* a-Si3N4 slab terminated by NH2 (4.3 nm⁻²) and NH (4.3 nm⁻²), reaction [C4H7O2]* + MoCl5 → Cl* + [C4H7O2]MoCl4 at a full inhibitor layer of butanoic acid (bound by nPrCOOH + NH2* → C4H7O2* + NH3; 4.3 per nm²), less one molecule per cell,, 1.16 nm² cell: HSE06-D3(BJ)//r²SCAN+rVV10 (remark: not checked against measurements; an unconfirmed saddle; its edge-sharing tetrahedra may be unusually reactive; one patch of a glass that a learned potential made; the slab has a lower form) transition-state energy (relative to the separated reactants) 1.25 eV, activation barrier (from the adsorbed state) 2.24 eV
* amorphous SiO2 with 4.1 OH per nm², reaction O-H* + HfI4 → O-HfI3* + HI at a full inhibitor layer of acetic acid (bound by AcOH + OH* → C2H3O2* + H2O; 3.4 per nm²), less one molecule per cell,, 1.45 nm² cell: rev-vdW-DF2//r²SCAN+rVV10 (remark: not checked against measurements; an unconfirmed saddle; one patch of a glass that a learned potential made; the slab has a lower form) transition-state energy (relative to the separated reactants) -0.62 eV, activation barrier (from the adsorbed state) 0.49 eV, shift of the transition-state energy by the inhibitor (inhibited less uninhibited surface, each at its best site) -0.03 eV
* bare Ru(0001) slab, reaction RuO4 → RuO3* + O* at a full inhibitor layer of HCOOH (bound by HCOOH → CHO2* + ½ H2; 7.6 per nm²), 1.57 nm² cell: optB88-vdW//r²SCAN+rVV10 (remark: not checked against measurements; other bonds change too; the top may be a constrained point on the way into the layer) transition-state energy (relative to the separated reactants) 0.03 eV, shift of the transition-state energy by the inhibitor (inhibited less uninhibited surface, each at its best site) 4.59 eV
* bare Mo(110) slab, reaction MoCl5 → MoCl4* + Cl* at a full inhibitor layer of isopropanol (bound by iPrOH → C3H7O* + ½ H2; 3.9 per nm²), less one molecule per cell,, 1.54 nm² cell: r²SCAN+rVV10 (remark: not checked against measurements; an unconfirmed saddle; the inhibitors move aside, over an unknown barrier) transition-state energy (relative to the separated reactants) -6.23 eV
* amorphous Al2O3 surface with an OH density of 7.2 nm⁻², reaction O-[C3H7Cl2Si]* + MoO2Cl2 → O-MoOCl2(O[C3H7Cl2Si])* at a full inhibitor layer of trichloro(propyl)silane (bound by Si(nPr)Cl3 + H* → SiC3H7Cl2* + HCl; 2.7 per nm²), 1.11 nm² cell: ωB97M-V//r²SCAN+rVV10 (remark: not checked against measurements; an unconfirmed saddle; one patch of a glass that a learned potential made; the slab has a lower form) transition-state energy (relative to the separated reactants) 0.40 eV, activation barrier (from the adsorbed state) 1.16 eV
* TiN(111), with a full layer of O in the places of the next N, and H on one O in three, reaction O-H* + Ru(tmm)(CO)3 → O-Ru(CO)3(tmm·H)* (Ru(tmm)(CO)3 = tricarbonyl(trimethylenemethane)ruthenium) at a full inhibitor layer of trimethoxy(propyl)silane (bound by Si(nPr)(OMe)3 + H* → SiC5H13O2* + CH4O; 1.8 per nm²), 1.62 nm² cell: r²SCAN+rVV10 (remark: not checked against measurements; from a constrained structure, not a true saddle) transition-state energy (relative to the separated reactants) 1.08 eV, activation barrier (from the adsorbed state) 1.72 eV, shift of the transition-state energy by the inhibitor (inhibited less uninhibited surface, each at its best site) 0.23 eV
* amorphous HfO2 surface with an OH density of 6.7 nm⁻², reaction O-H* + Hf(OtBu)4 → O-Hf(OtBu)3* + tBuOH (Hf(OtBu)4 = tetrakis(tert-butoxo)hafnium) at a full inhibitor layer of trimethoxy(propyl)silane (bound by Si(nPr)(OMe)3 + H* → SiC5H13O2* + CH4O; 2.5 per nm²), less one molecule per cell,, 1.19 nm² cell: ωB97M-V//r²SCAN+rVV10 (remark: not checked against measurements; from a constrained structure, not a true saddle; one patch of a glass that a learned potential made; the top may be a constrained point on the way into the layer) transition-state energy (relative to the separated reactants) -0.31 eV, shift of the transition-state energy by the inhibitor (inhibited less uninhibited surface, each at its best site) 1.82 eV
* bare W(110) slab, reaction TaCl5 → TaCl4* + Cl* at a full inhibitor layer of butanethiol (bound by BuSH → C4H9* + S* + ½ H2; 2.7 per nm²), less one molecule per cell,, 1.48 nm² cell: rev-vdW-DF2//r²SCAN+rVV10 (remark: not checked against measurements; an unconfirmed saddle; the inhibitors move aside, over an unknown barrier) transition-state energy (relative to the separated reactants) -2.70 eV, activation barrier (from the adsorbed state) 0.38 eV
* amorphous TiO2 with 4.1 OH per nm², reaction O-[C3H9Si]* + Ti(NMe2)4 → O-Ti(NMe2)3* + [C3H9Si]NMe2 (Ti(NMe2)4 = tetrakis(dimethylamido)titanium) at a full inhibitor layer of (dimethylamino)trimethylsilane (bound by SiMe3(NMe2) + H* → SiC3H9* + C2H7N; 3.4 per nm²), less one molecule per cell,, 1.46 nm² cell: HSE06-D3(BJ)//r²SCAN+rVV10 (remark: not checked against measurements; one patch of a glass that a learned potential made) transition-state energy (relative to the separated reactants) 1.42 eV, activation barrier (from the adsorbed state) 2.31 eV, reaction energy (from the separated reactants to the adsorbed products) -0.71 eV, reaction energy (from the separated reactants to the separated products) -0.41 eV
* bare Cu(111) slab, reaction Ru(tmm)(CO)3 → Ru(tmm)(CO)2* + CO* (Ru(tmm)(CO)3 = tricarbonyl(trimethylenemethane)ruthenium) at a full inhibitor layer of 1-hexyne (bound by BuCCH → C6H9* + ½ H2; 6.1 per nm²), less one molecule per cell,, 1.48 nm² cell: rev-vdW-DF2//r²SCAN+rVV10 (remark: not checked against measurements; the inhibitors move aside, over an unknown barrier; the top may be a constrained point on the way into the layer) transition-state energy (relative to the separated reactants) 1.70 eV, shift of the transition-state energy by the inhibitor (inhibited less uninhibited surface, each at its best site) 1.77 eV